Within r2SCAN ΔSCF on r2SCAN+rVV10 geometries, a surface Hf atom (bonded to 4 F and 4 O, and to N of the adsorbate; 2.5 Å below the adsorbate-free surface's top heavy atom) beside intact adsorbed benzotriazole on fluorinated m-HfO<sub>2</sub>(-111) slab with 18.3 F atoms per nm² of surface (at a coverage of 0.76/nm²) (remark: its lab check passed, but had no case like this; the surface is metastable, as it has a lower form; its calibration, in a metal, may not carry over; a bond of the surface opens; less sure for a transition metal in a compound) is found to have a binding energy E<sub>b</sub> of the hafnium 4f7/2 level with respect to the vacuum level of the surface without adsorbates (calibrated to one measured line) of 24.86 eV. A Hf atom (in C4H13HfO4; bonded to 4 O, and to 2 O of the surface) of reacted Hf(OMe)4 (turned into C4H13HfO4 (with H from the slab, on O)) on amorphous SiO<sub>2</sub> slab with 2.1 –OSiMe3/nm² and 2.1 OH/nm² on its surface (at a coverage of 0.69/nm²) was studied in PBEsol ΔSCF on r2SCAN+rVV10 geometries (remark: its lab check passed, but had no case like this; one small patch, and a learned potential made the glass; the surface is metastable, as it has a lower form; its calibration, in a metal, may not carry over; other products may be lower; less sure for a transition metal in a compound), where its binding energy E<sub>b</sub> of the hafnium 4f7/2 level with respect to the vacuum level of the surface without adsorbates (calibrated to one measured line) equals 20.42 eV.